formula  space group  method  result
ZnPd2Ca3  #62  DFT-r2SCAN  field gradient Vzz (Zn) 7.20 ×10²¹ V/m²; field gradient's asymmetry (Zn) 0.04; quadrupole coupling size (Zn) 21.2 MHz; highest NQR line (Zn) 6.37 MHz
BiSn12Pt4  #204  DFT-r2SCAN  field gradient Vzz (Sn) 16.0 ×10²¹ V/m²; field gradient's asymmetry (Sn) 0.96; field gradient Vzz (Bi) 0.00 ×10²¹ V/m²
Pt2PdSc4  #166  DFT-r2SCAN  field gradient Vzz (Pd) 0.17 ×10²¹ V/m²; field gradient's asymmetry (Pd) 0.00; quadrupole coupling size (Pd) 2.71 MHz; highest NQR line (Pd) 0.813 MHz
Al2Zr5Sc  #55  DFT-r2SCAN  field gradient Vzz (Sc) 0.42 ×10²¹ V/m²; field gradient's asymmetry (Sc) 0.65; quadrupole coupling size (Sc) 2.26 MHz; highest NQR line (Sc) 0.463 MHz; field gradient Vzz (Al) 0.10 ×10²¹ V/m²; field gradient's asymmetry (Al) 0.99
BaTiNiP2  I-4m2  DFT-r2SCAN  field gradient Vzz (Ba) -8.75 ×10²¹ V/m²; field gradient's asymmetry (Ba) 0.00; quadrupole coupling size (Ba) 49.9 MHz; highest NQR line (Ba) 25.0 MHz; field gradient Vzz (Ti) 3.65 ×10²¹ V/m²; field gradient's asymmetry (Ti) 0.00
Bi2Ag2La  #63  r2SCAN+rVV10  field gradient Vzz (La) -0.80 ×10²¹ V/m²; field gradient's asymmetry (La) 0.65; quadrupole coupling size (La) 4.01 MHz; highest NQR line (La) 0.820 MHz
InCuNb2  #123  DFT-r2SCAN  field gradient Vzz (Nb) 1.48 ×10²¹ V/m²; field gradient's asymmetry (Nb) 0.36; quadrupole coupling size (Nb) 11.5 MHz; highest NQR line (Nb) 1.89 MHz; field gradient Vzz (Cu) -4.03 ×10²¹ V/m²; field gradient's asymmetry (Cu) 0.00
BiMnNbO5  P-1  r2SCAN+U  field gradient Vzz (Bi) -74.2 ×10²¹ V/m²; field gradient's asymmetry (Bi) 0.26; quadrupole coupling size (Bi) 757 MHz; highest NQR line (Bi) 125 MHz; field gradient Vzz (Mn) 2.02 ×10²¹ V/m²; field gradient's asymmetry (Mn) 0.08